Zr<sub>2</sub>HfN<sub>3</sub> (Cmcm, #63) by PET-OMat-S (machine-learned potential) => ΔH<sub>f</sub> -1.82 eV atom⁻¹